formula, space group, case, functional, result
GeIr2S3, No. 4, -, r2SCAN+rVV10, bulk modulus B 186 GPa
Rb2GaTiAs3O12, No. 9, treated as non-magnetic, DFT-r2SCAN, formation energy per atom -1.8 eV atom⁻¹
ZrBaCs3SbTe3, No. 14, temperature: 300, DFT-r2SCAN, "lattice contribution to the thermal conductivity at 300 K, maximized over direction (Boltzmann equation, r2SCAN functional) 0.21 W/m-K; direction-averaged phonon thermal conductivity of the isotopically pure crystal at 300 K from the Boltzmann transport equation with r2SCAN 0.19 W/m-K; four-phonon scattering fraction for heat-carrying modes at 300 K from the Boltzmann transport equation with r2SCAN 21.1 %; phonon mean-free-path at a normalised accumulated thermal conductivity of 0.5 at 300 K (Peierls–Boltzmann equation, r²SCAN) 2.8 nm; phononic thermal conductivity κ_ph parallel to the crystallographic a axis at 300 K from the BTE at the r2SCAN level 0.21 W/m-K; κ_ph(300 K) parallel to b from the Peierls–Boltzmann equation at the r²SCAN level 0.17 W/m-K"
GaHf2CN5, No. 187, -, DFT-r2SCAN, conduction-band density of states effective mass 0.66 m_e; hole DOS mass 1.45 m_e; smallest splitting between the lowest and next conduction bands near the conduction band minimum 0.15 eV; effective electron mass m_n* in the direction of lowest mass 0.60 m_e; heaviest principal electron mass 0.66 m_e; magnitude of the exchange splitting of the conduction band edge 0.00 eV
behoite (beryllium hydroxide), -, -, DFT-r2SCAN, calculated band gap 5.9 eV
CaTe2(101) surface, No. 58, -, DFT-r2SCAN, VBM depth below vacuum 5.3 eV
ScSbS3, Pnma, (201) surface, DFT-r2SCAN, E_surf 0.5 J/m2
NbYB4(021) surface, No. 47, -, DFT-r2SCAN, work function φ 4.2 eV
HgCuSeI, No. 51, -, "r2SCAN with independent particles and HSE06's gap, at long wavelengths", zero-frequency birefringence at the independent-particle level 0.297; long-wavelength refractive index (IPA) 2.68
LaY3BiTe3, Pm-3m, -, DFT-r2SCAN, bulk modulus B 62 GPa
La2BiO2, Cmce, (312) surface, r2SCAN+rVV10, VBM depth below vacuum 3.2 eV
TaCs3O4, No. 215, -, PBE0, net magnetic moment μ 0.0 μ_B/atom
K2NaTeSe2Cl, Amm2, -, DFT-r2SCAN, electronic part of the relative permittivity at the r²SCAN level 4.06
SnIn3Pt3PdTi4Li3, No. 160, -, DFT-HSE06, calculated band gap 1.0 eV
RuVLiSi, No. 129, -, DFT-HSE06, calculated band gap 0.1 eV
Co3Fe3Ti2, No. 187, -, DFT-r2SCAN, atomic volume 12 Å³ per atom